Computed values

We ran r2SCAN+rVV10 on the etch step (*O)Si(CH3)3 + HBr(g) → (*O)SiBr(CH3)2 + CH4(g) (HBr replacing CH3) on tetragonal α-cristobalite SiO$_2$(101) slab covered by 2.4 OSi(CH3)3 and 2.4 OH per nm² (1.63 nm² cell) (remark: this method missed its lab check on barriers) and found that its ΔE‡ relative to the adsorbed state is 1.34 eV, its ΔE$_{TS}$ (relative to the separated reactants) is 1.00 eV, its reverse activation energy from the adsorbed products is 2.34 eV and its largest cumulative energy rise from any state to a later one on the reaction and desorption pathway is 1.34 eV.
We ran optB88-vdW//r2SCAN+rVV10 on the reaction C4H9S* → C4H8 + SH* at a full inhibitor layer of butanethiol (bound by BuSH + NH2* → C4H9S* + NH3; 3.4 per nm²) on Si(100)-(2×1), with one NH2 and one H on each dimer, and every NH2 on the same side of the row (1.18 nm² cell) (remark: r2SCAN+rVV10 missed its lab check on layers' densities and losses) and found that its barrier height is 2.39 eV, its ΔE$_r$ (products adsorbed on the surface) is 0.71 eV, its reaction energy including product desorption is 1.34 eV and its gaseous product desorption energy is 0.63 eV.